Simulation summary

Within LAK ΔSCF on r²SCAN geometries, an In atom (neighbours O at 2.09, 2.09, 2.15, 2.17 and 2.23 Å; nearest metal Ga at 3.20 Å; 2.42 Å from the defect) at interstitial H (charge +1; as a hydroxyl; nearest metals In at 2.4 Å, In at 2.6 Å, Ga at 2.9 Å, In at 3.0 Å and Ga at 3.1 Å) in amorphous InGaZnO₄ (remark: not checked against measurements; a learned potential made the glass; without the cell's charged background, about 0.2 eV higher per unit of positive charge) is found to have a ΔBE(In 3d) relative to the In mean in the defect-free film of 0.54 eV.